First-principles data

Sc3NdO8 (Cm) | DFT-HSE06 | mh* (harmonic average over directions) 3.360 m0 | highest spin moment of any atom 2.861 Bohr magnetons
InAl4BP6 (Cm) | DFT-PBEsol | mh* (harmonic average over directions) 0.316 m0